First-principles data

Within r2SCAN meta-GGA, the potassium silver copper fluoride K2AgCuF6 in I4/mmm is found to have an energy of formation of -2.24 eV per atom.
Within DFT (PBE), the lithium chromium oxide Li2CrO4 in I-4 (without spin polarization) is found to have an energy of formation of -2.03 eV per atom. In the lab, Li2CrO4 (R-3) shows a formation enthalpy of -331.9 kcal/mol (298 K).
the gadolinium yttrium oxide GdY3O6 in P-1 was studied in DFT (PBE), where its volume equals 15.4 Å³ per atom.
Within HSE06 hybrid DFT, the lithium lutetium oxide LiLuO2 in Pnma is found to have a computed band gap of 6.12 eV.
Within r2SCAN meta-GGA, the Th-Co compound ThCo in Cmcm is found to have a density of 11.83 g/cm³, a cohesive energy of 5.50 eV/atom and a states at Fermi level of 0.65 per eV per atom.
C5H7S2Cl in P21/m was studied in r²SCAN+D4, where its static permittivity equals 6.2.
Within r2SCAN meta-GGA, BeCO3 in Ama2 is found to have a volume of 10.3 Å³ per atom.
Within r2SCAN meta-GGA, the lithium iridium osmium oxide Li4IrOsO7 in P1 is found to have a largest atomic moment of 1.04 μB and a magnetisation of 0.09 T.